Simulation summary

When N substituting for O in o-hafnium oxide (Pca2$_{1}$, orthorhombic) (O site with Hf coordination number 4 and average bond distance 2.18 Å, supercell moment 0 μB for charge +5, 1 μB for charge +4, metastable atomic arrangement for charge +5) is calculated with HISS (remark: it has rearranged away from the named sites; one charge is never the lowest (negative U); an unsure charge correction; a lower structure may be missing; such barriers missed their lab check, and real ones can be far lower), the classical h⁺ capture barrier (CCD curve crossing, q$_{initial}$ = +4) is 0.16 eV and the ΔE$_{b}$ for h⁺ capture (Marcus), initial charge state +4 is 0.16 eV.
We ran r²SCAN with semicore states on an O atom (bonded to 3 In at 1.99 to 2.13 Å) in amorphous In$_{2}$O$_{3}$ (pristine structure from quench run 5) (remark: such values missed their lab check; a learned potential made the glass) and found that its ¹⁷O quadrupolar coupling constant C_Q is 3.66 MHz.
When interstitially incorporated Cu close to where the SiO$_{2}$ film meets the Si(001) substrate in model 2 (2.7 Å into the Si from interface 1, bonded to 1 O + 6 Si at charge +1, bonded to 1 O + 1 Si at charge -1) is calculated with HISS (remark: one site in one model; a metastable level in HSE06; includes a wider rearrangement of the stack; its depth differs with its charge), the 0/-1 CTL with respect to the VBM of Si is 0.82 eV.
We ran PBE0-D3(BJ) on r²SCAN+rVV10 geometries on one triplet O2 molecule in a-Sc$_{2}$O$_{3}$ (most stable site in a single supercell, center 2.32 Å from the nearest unperturbed host atom, shortest guest–host distance d(O–Sc) = 2.38 Å) (remark: not checked against measurements; a learned potential made the glass; the search can miss sites where the gas takes an electron or reacts; the gas is partly an ion, which semilocal DFT favours; some of the gas's spin passes to the glass) and found that its solution energy (relative to the free gas, negative if bound) is 1.11 eV.
We ran harmonic transition-state theory on rev-vdW-DF2 on decomposition of adsorbed Al(CH$_{3}$)$_{3}$ to adsorbed Al(CH$_{3}$)$_{2}$ and adsorbed CH$_{3}$ on Mo(110) with 5.3 preadsorbed I atoms per nm² (supercell area of 1.12 nm²) (remark: this method missed its lab check on clean surfaces' barriers; getting through the layer probably has a higher barrier; DFT didn't follow the whole path; may be too fast, as any rise to the separated fragments isn't counted) and found that its log10 k$_{fwd}$ (s⁻¹) at 200 °C is 9.1, its log10 k$_{fwd}$ (s⁻¹) at 300 °C is 9.1, its log10 k$_{fwd}$ (s⁻¹) at 400 °C is 9.2 and its log10 of the reactive uptake coefficient at 300 °C, excluding site blocking by the layer is -3.9.
We ran HSE06 on r²SCAN+rVV10 geometries on Y/Cl co-substituted TiO$_{2}$ (α-PbO$_{2}$ type, 16 f.u., 1 Y replacing Ti and 1 Cl replacing O) (most stable configuration found, fully relaxed cell) (remark: the same calculation in r2SCAN+rVV10 missed its lab check; the rutile cell can't hold a distortion that may lower it; the α-PbO2-type cell is partly reconstructed; these methods wrongly put other TiO2 phases below rutile; the α-PbO2-type cell's phonons weren't tested) and found that its energy difference ΔE relative to the rutile structure is 2.2 meV per formula unit.
When an In atom (bonded to 6 O; 3.76 Å from the defect) at an O vacancy holding one H (charge +1; as H on metal; the missing O was bonded to 1 In and 3 Zn; nearest metals Zn at 2.1 Å, Zn at 2.2 Å, Zn at 2.4 Å, In at 2.4 Å and Zn at 3.1 Å) in amorphous ternary oxide containing indium and zinc in a mole ratio of 1 to 5 is calculated with r²SCAN (remark: such values missed their lab check, which had only other elements; a learned potential made the glass), the nuclear quadrupole interaction constant C_Q(¹¹⁵In) is -236 MHz and the quadrupole asymmetry parameter η is 0.29.
We ran r²SCAN+rVV10 on adsorbed Si$_{2}$Cl$_{6}$ on a bare β-Si$_{3}$N$_{4}$ (0001) surface (coverage 0.67 per nm², reacted: split into Si2Cl4 (on N and Si) and 2 × Cl (on Si), 3 Si-Cl bonds opened and 1 Si-Cl bond formed) (remark: not checked against measurements; the surface is metastable, as it has a lower form; other products may be lower) and found that its reactive adsorption energy from the gas (negative if exothermic) is -7.29 eV.
We ran harmonic transition-state theory on r²SCAN+rVV10//rev-vdW-DF2 on the reaction Rh(hfac)(CO)2* → Rh(CO)2* + hfac* on Rh(211) precovered with 5.6 NH per nm² (1.78 nm² cell, hfac: hexafluoroacetylacetonate) (remark: the same calculation in rev-vdW-DF2 missed its lab check on clean surfaces' barriers; a lower path may have been missed; the slab's lower magnetic state isn't used; may be too fast, as any rise to the separated fragments isn't counted; DFT didn't follow the whole path) and found that its log10 k$_{fwd}$ (s⁻¹) at 200 °C is 2.2, its log10 k$_{fwd}$ (s⁻¹) at 300 °C is 4.3, its log10 k$_{fwd}$ (s⁻¹) at 400 °C is 5.7 and its log10 of the reactive uptake coefficient at 300 °C, excluding site blocking by the layer is 0.0.
We ran r²SCAN on an extra F atom in amorphous W4N (in one cell, at the most stable site, with nearby atoms W 2.11, W 2.12, W 2.27 Å away) (remark: a most stable site has a host atom moved to another place, and a lower one may have been missed; a learned potential made the glass) and found that its AIM charge of F is -0.77 e, its estimated partial volume per F atom is 13.2 Å³ and its Δr$_{max}$ over all host atoms (found for N) is 1.60 Å.
When Ta substituting for Hf complexed with Mg substituting for Hf in HfZrO$_{4}$ (HZO) (Pc, monoclinic) (polar orthorhombic phase, Hf and Zr in alternate (001) planes, charge 0, spin 1/2, about C1 symmetry, nucleus: Ta with 7 O at 1.87 to 2.26 Å, part of the defect, 3.76 Å from the atom with the most spin) is calculated with HSE06 (remark: transition-metal guests' couplings missed their lab check; the isotropic part lacks core polarization; in a test radical the isotropic part was over 25% off the all-electron value), the axial component b of the ¹⁸¹Ta hyperfine tensor (A∥ = A$_{iso}$ + 2b) is -0.26 MHz.
When BaZrO$_{3}$ perovskite with 1 Mg on Zr sites and 1 oxygen vacancy per 8 f.u. (zero-stress geometry with Cm symmetry, lowest-energy atomic arrangement found, axes chosen so that a$_{pc}$ ≤ b$_{pc}$ ≤ c$_{pc}$) is calculated with LDA (remark: not checked against measurements), the lattice constant a is 4.129 Å, the b lattice parameter is 4.129 Å, the lattice parameter c is 4.140 Å, the cell volume divided by the number of formula units is 70.58 Å³, the mean metal–anion–metal bridging angle between octahedra is 169.5 deg and the maximum deviation from 90° of the angles between lattice vectors is 0.1 deg.
When randomly distributed Zn_Co substitutional defects in CoSi$_{2}$ (cobalt disilicide) (Fm-3m, cubic) (concentration 17% on the cobalt sublattice, 5.8 per 100 sites overall) is calculated with PBEsol, the Fermi-level DOS per atom is 0.21 states/(eV atom).
When Os substituting for Zr in monoclinic zirconia (P2$_{1}$/c, monoclinic) (charge -3, spin 1/2, about C1 symmetry, nucleus: O with 1 Os at 2.08 Å and 3 Zr at 2.11 to 2.23 Å, 2.08 Å from the atom with the most spin) is calculated with r²SCAN on HSE06 geometries (remark: this charge is never the stable one; in a test radical the isotropic part was over 25% off the all-electron value), the a$_{iso}$(¹⁷O) is -0.59 MHz and the anisotropic ¹⁷O hyperfine coupling constant b (A∥ = a + 2b) is -2.88 MHz.
When H in an interstitial position complexed with P substituting for Si in 4H-silicon carbide (Si(h) site, total magnetization 1 μ_B (q = +1) and 0 μ_B (q = 0), metastable structure at q = +1) is calculated with r²SCAN (remark: one charge is never the lowest (negative U); from an extrapolated curve; such barriers missed their lab check, and real ones can be far lower), the Marcus barrier for conduction-band electron capture by the +1 charge state is 0.95 eV and the ΔE$_{b}$ for h⁺ capture (Marcus), initial charge state 0 is 0.06 eV.
When a surface Ga atom (bonded to 3 O, and to Cl of the adsorbate; 0.1 Å above the adsorbate-free surface's top heavy atom; Ga-O 1.82 to 1.91 Å, Ga-adsorbate Cl 2.22 Å) beside reacted HfCl4 (split into Cl3Hf (on Ga and O) and Cl (on Ga)) on clean β-Ga$_{2}$O$_{3}$(010) surface (adsorbate coverage of 0.73 per nm²) is calculated with r²SCAN ΔSCF on r²SCAN+rVV10 geometries (remark: its lab check passed, but had no case like this; the surface is metastable, as it has a lower form; other products may be lower), the Ga 2p3/2 binding energy shift relative to the substrate peak is 0.70 eV, the initial-state contribution to the Ga 2p3/2 core-level shift relative to the substrate peak is 0.79 eV and the Ga 2p3/2 final-state shift vs. the substrate line is -0.09 eV.
When wurtzite ZnO with In on 12.5% of the cation sites and compensating vacancies on 6.25% of the cation sites (stress-free, one quasi-random Zn39In6O48 cell, uniform polarization reversal through the layered hexagonal structure) is calculated with LDA (remark: not checked against measurements), the switching barrier E$_{b}$ is 65.3 meV per formula unit, the energy of the switched state relative to the initial state, with the dopant sites unchanged is 7.3 meV per formula unit and the ½ΔP on switching, c-axis component is 69.4 μC/cm2.
When the gas-phase dissociation IrCp(CO)(NCMe) → IrCp(NCMe) + CO (NCMe: acetonitrile) is calculated with B2GP-PLYP-D3(BJ)//ωB97X-D3(BJ) (remark: not checked against measurements), the bond dissociation energy at 0 K is 1.86 eV.
We ran r²SCAN+rVV10 on the etch step (*O)SiF3 + NF3(g) → *ONF2 + SiF4(g) (NF3 breaking the last Si-O back bond; once the site has reacted with 2 HF) on amorphous SiO$_{2}$ slab carrying 4.1 F atoms per nm² of surface (initial d(Si-F) = 1.56, 1.57, 1.57 Å and d(Si-O) = 1.60 Å at the reacting Si, 1.60 Å bond broken, cell area 1.45 nm²) (remark: one patch of a glass that a learned potential made; one site of one small amorphous model; the surface is metastable, as it has a lower form) and found that its new O-N bond length in the product is 1.35 Å.
When the SiO$_{2}$ cluster model Si(OSiH$_{3}$)F$_{2}$-OSiH$_{3}$ in the intermediate state of its Si–O bond-breaking reaction with OH⁻ in water (no further explicit waters, etchant at 1 mol/L, associative path; at this point: adduct) is calculated with B3LYP-D4/C-PCM, the internuclear distance of the scissile Si–O bond to the leaving group is 1.671 Å.
We ran PBE0-D3(BJ)//ωB97X-D3(BJ) on the gas-phase reaction Ti(N(CH3)2)4 + SiH3NHSiH3 → Ti(N(SiH3)2)(N(CH3)2)3 + HN(CH3)2 (second reactant: a molecular model of an imide bridge; surface modeled: silicon nitride) (remark: not checked against measurements; one step's saddle wasn't found in DFT) and found that its relative enthalpy ΔH of the singlet TS in step 2 of 2 at 298 K (separated reactants as zero) is 20.9 kJ/mol.
We ran optB88-vdW//rev-vdW-DF2 on the reaction RuCl2(CO)3* → RuCl(CO)3* + Cl* on Ru/Si-terminated CsCl-type RuSi(110) precovered with 10.3 H per nm² (0.97 nm² surface supercell) (remark: the same calculation in rev-vdW-DF2 missed its lab check on clean surfaces' barriers) and found that its forward barrier E$_{a}$,fwd, referenced to the adsorbed reactant is 0.35 eV, its E$_{TS}$ − E(gas-phase reactant) is -1.56 eV and its difference in gas-referenced transition-state energy between the covered and clean surfaces (covered − clean) is 1.25 eV.
When the removal of one surface atom as NH3(g) on GaN(10-10) with OH singly capping each uppermost Ga and H singly capping each uppermost N, at an adsorbed HF loading of 8.1 per nm² (0.99 nm² supercell) is calculated with rev-vdW-DF2//r²SCAN+rVV10 (remark: not checked against measurements; a rebuilt layer, which a real surface needn't reach; an upper bound), the energy cost of removal at the easiest site found, with any ligands abstracted from the surface is 1.48 eV.
When gaseous SiFBr2I (name: dibromofluoroiodosilane) is calculated with binary-encounter-Bethe (BEB) theory on G0W0 levels//ωB97X-D3(BJ) (remark: not checked against measurements), the k$_{iz}$ (Maxwellian, T$_{e}$ = 2 eV) is 4.8e-16 m³/s, the k$_{iz}$ (Maxwellian, T$_{e}$ = 3 eV) is 4.1e-15 m³/s, the k$_{iz}$ (Maxwellian, T$_{e}$ = 5 eV) is 2.6e-14 m³/s and the k$_{iz}$ (Maxwellian, T$_{e}$ = 10 eV) is 1.3e-13 m³/s.